Simulation summary

ordered In₀.₂₅Ga₀.₇₅As (space group Pm), tellurium substitutional on arsenic (Te_As) (site 3 of 4), 1 out of 16 / DFT-r2SCAN (remark: doubtful) / energy of substitution 1.00 eV
ullmannite-type IrSbSe(001) slab, 6.2 Å thick / evGW0@PBEsol / calculated band gap Eg 0.87 eV
MgZr3Ir2NiGa2 (space group Amm2) / SevenNet-0 (machine-learned potential) / incompressibility 120 GPa
Mn2CoIrNi5 (space group Cm) / DFT-r2SCAN / magnetic moment 1.46 Bohr magnetons per atom
Au₃Cu₂(110) slab (space group I4/mmm), 6.0 Å thick / DFT-HSE06 (remark: doubtful: it includes the strain energy of another functional's geometry) / surface energy per unit area 1.12 J/m²; vs lab value: Cu0.4Au0.6 (alloy): mean surface energy = 0.91 J/m² (1123 K)
InCr₄CoSe₈ (space group I-4m2), bromine substitutional on selenium (Br_Se) (next to 3 Cr and 1 In), 1 out of 16 / DFT-PBEsol / unit-cell edge length a 7.399 Å / length of lattice vector c 10.47 Å / average distance from the dopant site to its 4 nearest neighbors 2.704 Å / lattice volume change on a per-atom basis 0.796 %
Sb2AsS2 (space group C2/m), Zn substituting for Sb (3-fold site), 1 in 12 / SevenNet-0 (machine-learned potential) (remark: doubtful: it includes the strain energy of another functional's geometry) / energy of substitution -0.03 eV
CuBiSF₂(110) slab (space group Cmcm), 11.0 Å thick / AM05 (remark: doubtful: it includes the strain energy of another functional's geometry) / surface energy per unit area 0.39 J/m²
BaCu₂Si(100) slab (space group Pmmn), 12.5 Å thick / DFT-HSE06 / calculated band gap Eg 0.00 eV
Ca₃Zn₂Si₄(010) slab (space group C2/m), 6.1 Å thick / SOGGA (remark: doubtful: it includes the strain energy of another functional's geometry) / surface energy per unit area 1.19 J/m²
Ca₂Al₃(100) slab (space group Fdd2), 10.1 Å thick / DFT (LDA) / calculated band gap Eg 0.00 eV
Si₂CGe (space group Cm), gallium substitutional on silicon (Ga_Si) (site 4 of 6), with 16.7% gallium / DFT-r2SCAN / DOS near EF (about ±0.4 eV) 0.124 states/eV per atom
BaCaPt (space group P4/nmm) / DFT-r2SCAN / cell volume per atom 31.3 Å³ per atom
TiMoAl₂ (space group Imm2) / DFT-PBEsol (remark: without LO-TO splitting) / ω_max(Γ) 366 cm⁻¹
ZnCd4Se2S3 (space group C2) / DFT (LDA) / average electron effective mass 0.08 m_e
PtPd4Bi (space group C2/m), (100) surface, 9.3 Å film / MS0 / DOS near EF (about ±0.2 eV) 0.759 states/eV per atom